Computed values

orthorhombic Ba2GeO4 (barium orthogermanate) [Ama2, no. 40] by r²SCAN → effective mass of electrons 0.41 m₀
tetragonal MgCu2GeSe4 [I-42m, no. 121], +1.5% uniaxial strain along [001] by r²SCAN → lattice parameter along the a axis 5.688 Å, unit-cell parameter c 11.23 Å, mass per unit volume 4.936 g/cc, mean nearest-neighbor separation 2.431 Å, shortest Cu–X distance (X in the first shell) 2.412 Å, longest Cu–X distance (X = first-shell neighbor) 2.412 Å
rhombohedral BeCd3TeS3 [R3m, no. 160] by HSE12 (remark: without LO-TO splitting) → ω_max(Γ) 452 cm⁻¹
monoclinic PbCdSn2Se4 [P2/m, no. 10], +0.8% biaxial strain in the (001) plane by BEEF-vdW → lowest zone-center optical phonon frequency (negative if imaginary) -31.91 cm⁻¹